Calculated properties

LDA gives tetragonal Ni5CdP (P4/mmm) a formation energy of -0.26 eV per atom.
r²SCAN+rVV10 predicts that trigonal PtSSe (P3m1) (under biaxial strain of -1.5% in the (0001) plane) has a volume of 20.1 Å³ per atom.